First-principles data

Within r²SCAN, Au7Be (C2/m) is found to have an atomic volume of 16.6 A^3/atom.
Within r²SCAN, Y3Mn5Fe (Imma) is found to have a D_calc of 5.63 g cm⁻³, a decomposition energy ΔEd (compound minus competing phases) of 63 meV/atom, a cohesive energy of 3.70 eV/atom and a density of states at the Fermi level of 0.82 per eV per atom.
KRhTe2 (P-3m1) was studied in r²SCAN, where its atomic volume equals 28.2 A^3/atom.
Within PBE, Sr2GaSbO6 (P21/c) is found to have an atomic volume of 12.7 A^3/atom.
Within a study of an altermagnet's splitting in HSE06 (with r²SCAN+U's k-mesh correction), LiMnVF6 (P42nm) is found to have a mean altermagnetic spin-splitting energy calculated with the HSE06 hybrid functional of 0.029 eV.
Within r²SCAN, ScNbS2 (P21/m) is found to have a bulk modulus B of 126 GPa.
Within r²SCAN, europium fluorobromide (Pnma) (remark: the magnetic order is undecided) is found to have a maximum magnetic moment on an individual atom of 6.74 μB, a magnetization of 1.20 T and a FM stabilisation energy against the most favourable competing order of 1 meV per magnetic atom.
Within r²SCAN+U, Rb5Co2F12 (P-1) is found to have a D_calc of 3.75 g cm⁻³ and a decomposition energy ΔEd (compound minus competing phases) of 19 meV/atom.
K3FeS3 (C2/m) was studied in r²SCAN, where its formation enthalpy equals -1.20 eV/atom.
Within r²SCAN, V2SbS4Cl3 (P3) is found to have a D_calc of 3.01 g cm⁻³, a decomposition energy ΔEd (compound minus competing phases) of 48 meV/atom and a cohesive energy of 3.76 eV/atom.
Within r²SCAN, Ra2ZnWO6 (Fm-3m) is found to have a D_calc of 9.44 g cm⁻³, a decomposition energy ΔEd (compound minus competing phases) of 8 meV/atom and a cohesive energy of 5.55 eV/atom.
Within r²SCAN, cubic potassium hexafluorogermanate is found to have a magnetization M of 0.00 Bohr magnetons per atom.